Simulation summary

crystal  space group  system  method  remark  result
surface reaction HI_ads + Br_ads → HBr_ads + I_ads on Mo(110)  -  -  rev-vdW-DF2  -  length of the breaking I-H bond in the transition state 1.95 angstrom; TS H···Br distance (bond formation) 1.79 angstrom; ν_imag of the transition state (magnitude, slab frozen) 140 cm-1; Bader charge on the adsorbate in the transition state (net) -0.56 e; zero-point energy correction to the forward activation energy -0.06 eV
intermediate in the gas-phase exchange of ligands between In(CH3)3 and Al(CH3)2Cl to give In(CH3)2Cl and Al(CH3)3  -  2S+1 = 1, both reactant-side and product-side bonds present  PBE0-D3(BJ)//ωB97X-D3(BJ)  not checked against measurements  enthalpy change from the free reactants at 298 K -85.3 kJ mol⁻¹
low-density a-InGaZnO4 model with ρ = 5.53 g·cm⁻³  -  In atom (bonded to 5 O and 1 H; to 6 O without the defect; 1.97 Å from the defect) at an O vacancy holding one H (charge -1; as H on metal; the missing O was bonded to 3 In and 1 Zn; nearest metals In at 1.7 Å, Zn at 2.0 Å, In at 2.5 Å, In at 2.7 Å and In at 2.8 Å)  DFT-r2SCAN  not checked against measurements; a learned potential made the glass; it may ionize in a larger cell; metals trap two of the electrons, and in HSE06 such forms are almost never as stable as charge +1; without the cell's charged background, about 0.2 eV higher per unit of positive charge; with the core hole its sign may differ  In 1s XPS binding energy shift (initial-state approximation) referenced to the mean of all In sites in the defect-free film -0.29 eV; defect-induced initial-state shift in the In 1s binding energy of the same atom 0.08 eV
gas-phase dissociative electron attachment e⁻ + SeH(OtBu) → Se(OtBu)⁻ + H  -  -  B2GP-PLYP-D3(BJ)//ωB97X-D3(BJ)  not checked against measurements  thermodynamic threshold energy at 0 K 1.10 eV
P21/c Hf0.5Zr0.5O2 with 3.12% of the cations replaced by Mg, charge-balanced by O vacancies at 1.56% site concentration  -  epitaxial constraint: polar phase (111), biaxial strain 0%, orientation of lowest energy for this phase, 1 SQS, Zr16Hf15MgO63  DFT (LDA)  not checked against measurements; the monoclinic phase is strongly distorted  ΔE relative to the polar Pca2_1 film 57.9 meV per formula unit
intermetallic Ni5Al3  Cmmm  with b the longer of the a and b axes  RPBE  not checked against measurements  λ 0.192; electron–phonon transport coupling parameter λtr for current along a 0.218; λtr along the b axis 0.215; transport electron-phonon coupling strength λtr for current along c 0.198; logarithmic average phonon frequency ω_log 19.6 meV
polar orthorhombic (Pca21) ZrO2 with Cr on 6.25% of the cation sites and compensating vacancies on 1.56% of the O sites  -  stress-free, one quasi-random Zr30Cr2O63 cell, lowest unconstrained path found for polarization reversal in 32 formula units  HSE06 on r2SCAN+rVV10 geometries  not checked against measurements; the saddle is unconfirmed  ΔEsw (switching barrier) 25.1 meV per formula unit
isolated neutral Ne–Hf atom pair  -  most stable electronic state found within the spin-unrestricted approach  scalar-relativistic r2SCAN  -  net number of unpaired electrons at 0.25 Å 0.00; net number of unpaired electrons at 0.3 Å 0.00; net number of unpaired electrons at 0.35 Å 0.00; net number of unpaired electrons at 0.4 Å 0.00; net number of unpaired electrons at 0.45 Å 0.00; net number of unpaired electrons at 0.5 Å 0.00
thallium copper selenide (TlCuSe2)  I-42d  at the r2SCAN equilibrium geometry  r2SCAN + Boltzmann transport with a constant relaxation time  this method missed its lab check on Hall coefficients for a constant mean free path; its Fermi surface is small, so slight doping could change this greatly; it has a gap, or nearly one, in some functional, so may be no metal  low-field Hall coefficient R0 for H ∥ a at T = 295 K -2800 ×10⁻¹⁰ m³/C; low-field ordinary Hall coefficient RH at 295 K for B ∥ c -3830 ×10⁻¹⁰ m³/C; orientationally averaged weak-field ordinary Hall coefficient at 295 K -3140 ×10⁻¹⁰ m³/C
adlayer of CoCp on Al/Co-terminated CoAl(110)  -  simulation cell of 0.91 nm² in the surface plane  optB88-vdW//rev-vdW-DF2  not checked against measurements  adsorbate formation energy averaged over the layer, 1.1 nm⁻², with chemical potentials set by Co(s), CH4(g) and H2(g) 4.85 eV; adsorbate formation energy averaged over the layer, 3.3 nm⁻², with chemical potentials set by Co(s), CH4(g) and H2(g) 5.10 eV; adsorbate formation energy averaged over the layer, 4.4 nm⁻², with chemical potentials set by Co(s), CH4(g) and H2(g) 5.39 eV
bare Ru(0001) surface  -  reaction AlH3(NMe3) → AlH2(NMe3)* + H* (AlH3(NMe3) = trihydrido(trimethylamine)aluminium) at a full inhibitor layer of aniline (bound by aniline → C6H6N* + ½ H2; 1.9 per nm²), 1.57 nm² periodic slab, gas held at 10 Pa  transition-state theory on optB88-vdW//r2SCAN+rVV10  not checked against measurements; with estimated vibrations  Arrhenius activation energy of the surface reaction starting from the adsorbed state at 250 °C 0.24 eV; log10 of the surface reaction rate constant relative to the adsorbed state, k in s⁻¹, T = 250 °C 10.8; log10 of the reaction probability at 250 °C 0.0
lithium rhodium silicide (LiRh2Si2)  P4/mbm  at the r2SCAN equilibrium geometry  r2SCAN + spin-orbit coupling  -  average carrier speed at the Fermi level 7.02 ×10⁵ m/s